Calculations on MoCrAl3Si [C2] with DFT (r2SCAN) yield a cohesive energy of 4.32 eV/atom and a states at Fermi level of 0.421 per eV per atom.